DFT results

SiF(a) + H(a) → HF(a) + Si(a) on Ru(0001) | r2SCAN+rVV10//rev-vdW-DF2 (remark: not checked against measurements) | ΔrE for separately adsorbed species: 2.19 eV
the reaction Mo(CH2CHCHCH2)2* + O* → Mo(CH2CHCHCH2)* + CH2CHCH(CH2)O* on Mo(110) | RPBE//rev-vdW-DF2 (remark: this method puts whole depositions too far uphill) | ΔrE for separately adsorbed species: 1.76 eV